First-principles data

Pca2₁ ZrO2:C (1.56% anion-site substitution, 1.56% of O sites vacant for charge compensation), zero stress, Zr32CO62 supercell, single domain, axis 1 ∥ long axis, axis 3 ∥ P (fluorite reference); DFT-HSE06 (remark: not checked against measurements); elastic stiffness coefficient c44 (Voigt notation) 81 GPa; elastic stiffness coefficient c55 (Voigt notation) 71 GPa; elastic stiffness coefficient c66 (Voigt notation) 104 GPa